DFT results

rev-vdW-DF2 run on N2 adsorbate on the silicon-terminated (111) face of TiSi2 in the C54 structure finished: ΔZPE_ads = 0.06 eV, sum of net atomic Bader charges over the adsorbate = -0.28 e, adsorbate-induced work function change, one adsorbate per 1.36 nm² = 0.05 eV, highest harmonic vibrational frequency of the adsorbate = 2128 1/cm
r²SCAN with semicore states run on low-density non-crystalline InGaZnO4 (mass density 5.24 g/cm³), Ga atom (bonded to 4 O at 1.80 to 1.92 Å), pristine structure from quench run 6 (remark: such values missed their lab check; a learned potential made the glass) finished: gallium-71 quadrupolar coupling C_Q = 29.2 MHz
rev-vdW-DF2 run on dissociation of adsorbed COH into adsorbed OH and adsorbed C on the Si-terminated (112) surface of tetragonal WSi2 (remark: not checked against measurements; the surface itself rearranges) finished: energy change of the surface reaction, each species adsorbed on its own = -1.12 eV
PBEsol on HSE06 geometries run on sinoite (Si2N2O), O-on-N antisite defect, q = -2, S = 1/2, approximately C1 symmetry (remark: this charge is never the stable one) finished: integrated spin density summed over all N sites = 0.18 electrons, integrated spin density summed over all O sites = 0.14 electrons, integrated spin density summed over all Si sites = 0.68 electrons